Simulation summary

TiSiC2 (P-4m2, No. 115) was studied in HSE, where its theoretical energy gap equals 1.06 eV. Within HSE, cadmium zinc telluride (CdZn3Te4) (Pmm2, No. 25) is found to have a formation energy per atom of -0.61 eV atom⁻¹. Within DD-r2SCANH, Mg2Ca2Sr2AsP3 (Cm, No. 8) (sheared by +1.5% between the [001] and [010] axes) is found to have a theoretical energy gap of 2.11 eV. intermetallic Mn2CoIn (F-43m, No. 216) (-1.5% (111) biaxial strain) was studied in LDA (remark: not the ground state), where its density of states N(E) averaged over approximately EF ± 0.2 eV equals 0.949 states/eV per atom, its avg. Fermi velocity vF equals 2.495 10⁵ m/s, its spin polarization ratio near the Fermi energy equals -41.21 % and its highest spin magnetic moment among all atomic sites equals 3.223 μ_B.